crystal & symmetry & method & modulus of elasticity in shear [GPa] & Young's modulus [GPa] \\
\hline
ZnAl2Se4 (zinc aluminum selenide) & Fd-3m, #227 & r²SCAN & 39 & 100 \\